DFT (r2SCAN) predicts that a neutral S vacancy (site 3 of 3) in WMoS3Te (R3m) (24-atom cell, from the pure elements) (remark: doubtful: it includes the strain energy of another functional's geometry) has a ΔE_f of 3.63 eV.